Calculated properties

## freestanding ZrO2 membrane with (110) faces and 6 cation layers, derived from the tetragonal P42/nmc polymorph, indexed on a 3.6 × 3.6 × 5.2 Å cell, with 1 NH3 taken up on each face per 26 Å² cell
r2SCAN+rVV10 results
remark: not checked against measurements; it may have no barrier to the lower form; sensitive to the arrangement of H; only metastable
mean nearest-neighbor cation–anion distance in cation layer 1 from the face with higher E_vac: 2.140 Å
mean nearest-neighbor cation–anion distance in cation layer 2 from the face with higher E_vac: 2.167 Å
mean nearest-neighbor cation–anion distance in cation layer 3 from the face with higher E_vac: 2.152 Å
mean nearest-neighbor cation–anion distance in cation layer 4 from the face with higher E_vac: 2.158 Å
mean nearest-neighbor cation–anion distance in cation layer 5 from the face with higher E_vac: 2.148 Å
mean nearest-neighbor cation–anion distance in cation layer 6 from the face with higher E_vac: 2.147 Å

## polar o-phase (Pca21) HfO2 (001) film with 2 layers of metal ions and vacuum on both sides, polar axis c, with 2 H2O taken up on each face and 1 × (H⁺ taken off on the positive face and H⁺ added on the negative face) per 26 Å² cell
r2SCAN+rVV10 results
remark: not checked against measurements
mean bond length in cation plane 1 from the P+ surface: 2.130 Å
mean bond length in cation plane 2 from the P+ surface: 2.126 Å